Simulation summary

ωB97M-V//r2SCAN+rVV10 predicts that the reaction ZrBr* + F* + SiBr4(g) → ZrBr2* + SiFBr3(g) at a top Zr atom (originally bonded to 6 F) on β-ZrF4(-111) (1.80 nm² cell) (remark: not checked against measurements; a state may be metastable) has a reaction energy of the ligand's uptake of 0.07 eV. r2SCAN+rVV10 on rescaled PBEsol geometries predicts that the [1-11]-oriented step edge on the (110) face of nickel monoaluminide (NiAl) in Pm-3m (unreconstructed, monatomic height) (remark: this method missed its lab check) has a ratio of step energies (this one's per length to that of the step along [001]) of 1.46 and a step formation energy per length (extrapolated to an isolated step from terraces 5.8 to 12.9 Å wide) of 148.4 meV/Å. PBEsol (partly with r2SCAN force constants) + T-matrix and Boltzmann transport predicts that P on Si's site in 3C-SiC in F-43m (charge +1, no free-carrier scattering, 1e20 defects/cm³) (remark: the same calculation in r2SCAN missed its lab check on dopants that give free carriers; the defect's scattering is probably a little low) has a lattice thermal conductivity at 300 K (free paths limited by boundaries to 20 nm) of 36.8 W/(m K), a lattice thermal conductivity at 300 K (free paths limited by boundaries to 100 nm) of 109 W/(m K) and a lattice thermal conductivity at 300 K (free paths limited by boundaries to 1000 nm) of 261 W/(m K). transition-state theory on HSE06-D3(BJ)//r2SCAN+rVV10 predicts that the reaction O-GaMe2* + H2O → O-GaMe(OH)* + CH4 (co-reactant's ligand exchange; following O-H* + GaMe3 → O-GaMe2* + CH4; the grafted Ga is bonded to one O and one OH of the surface) on hydroxyl-covered β-Ga2O3(010) surface bearing 5.8 terminal and 5.8 bridging OH groups nm⁻² (periodic surface cell, 1.37 nm²) (remark: r2SCAN+rVV10 missed its lab check on barriers) has a log10 of the rate constant of crossing the barrier in s⁻¹ (from the adsorbed state, 300 °C) of 5.4 and a log10 of the rate constant of crossing the barrier in s⁻¹ (from the adsorbed state, 400 °C) of 6.5. harmonic transition-state theory on r2SCAN+rVV10//rev-vdW-DF2 predicts that the reaction of Si3H8* with F* to form SiH3SiH2SiH2* and HF* on Si-terminated C49-TiSi2(021) (cell with a < c < b) (remark: the same calculation in rev-vdW-DF2 missed its lab check on barriers; the surface itself rearranges; a lower path, on which other bonds change too, may exist; a much lower path may exist) has a log10 of the backward rate constant in s⁻¹ (300 °C, per site at unit coverages) of -1.1. LAK on r2SCAN geometries predicts that an In atom (bonded to 6 O; 2.65 Å from the defect) at interstitial H (charge +1; as a hydroxyl; nearest metals Zn at 2.5 Å, In at 2.7 Å, Zn at 2.7 Å, In at 2.8 Å and Zn at 2.8 Å) in amorphous In-Ga-Zn oxide (In:Ga:Zn = 3:1:1) (remark: such values missed their lab check, which had only other elements; a learned potential made the glass) has a quadrupole coupling C_Q of ¹¹⁵In of 141 MHz. r2SCAN+rVV10 predicts that Ta_6 on clean TaC(100) (most stable structure located, not reacted with the substrate) (remark: this method missed its lab check; a larger cell may hold a lower, longer shape; rests on an intact structure that is metastable against reacting with the surface; the program warned about an electronic state) has an energy to split into adsorbed clusters of 3 and 3 atoms of 4.08 eV. B2GP-PLYP-D3(BJ)//ωB97X-D3(BJ) predicts that the gas-phase ion-pair formation e⁻ + GaCl(AsH3) → Ga(AsH3)⁺ + Cl⁻ + e⁻ (remark: not checked against measurements) has a thermochemical threshold energy at 0 K of 6.53 eV. HSE06 on r2SCAN geometries gives an O atom (bonded to 1 In, 1 Ga and 2 Zn; 2.91 Å from the defect) at interstitial H (charge -1; as H on metal; nearest metals Zn at 1.6 Å, Zn at 1.8 Å, Ga at 3.0 Å, Zn at 3.4 Å and Zn at 3.4 Å) in a-InGaZnO4 (cooling rate 3 K/ps) (remark: such values missed their lab check; a learned potential made the glass; usually not the lowest form at this charge; includes a lasting rearrangement of the glass) a quadrupole coupling C_Q of ¹⁷O of -2.94 MHz. r2SCAN predicts that a hydrogen interstitial in molybdenum (Mo) in Im-3m (remark: not checked against measurements) has a formation energy relative to that of H's most stable site of 0.00 eV. r2SCAN predicts that an ordered alloy with boron at a site fraction x = 1/32 on the silicon sublattice of silicon (Si) in Fd-3m (I-43m Si31B cell, zero net charge, [111] tensile loading, transverse and shear stresses relaxed) (remark: on a coarse k-mesh that may miss the band edges) has a band gap (from the highest filled to the lowest empty level, so zero if the guest adds carriers, at r2SCAN's highest stress) of 0.00 eV. HSE06 on r2SCAN+rVV10 geometries predicts that non-polar orthorhombic (Pbcn) Hf0.5Zr0.5O2 with Ti on 18.8% of the cation sites (stress-free, one quasi-random Hf13Zr13Ti6O64 cell) (remark: not checked against measurements) has a theoretical band gap (counting any defect levels) of 4.99 eV.